Within HISS, interstitial O near the interface of SiO₂ on the polar faces of 4H-SiC (0.4 Å into the amorphous SiO2 from interface 2, the C face, (000-1), of 4H-SiC against SiO2, bonded to 1 C + 1 Si at charge +1, bonded to 3 Si at charge -2) (remark: one site in one model; a metastable level in HSE06; the same calculation in HSE06 missed its lab check) is found to have a transition level above valence band of 4H-SiC (-1/-2) of 3.25 eV.

a missing Si atom near the Al₂O₃/4H-SiC(0001) interface (5.9 Å inside 4H-SiC from interface 1, where its Si face (0001) meets Al₂O₃, site bonded to 4 C) was studied in HSE06 (remark: one site in one model; one charge is only metastable; this method missed its lab check), where its transition level above valence band of 4H-SiC (-3/-4) equals 3.17 eV, its transition level below conduction band of 4H-SiC (-3/-4) equals -0.04 eV, its transition level above valence band of amorphous Al2O3 (-3/-4) equals 4.67 eV and its transition level below conduction band of amorphous Al2O3 (-3/-4) equals 0.77 eV.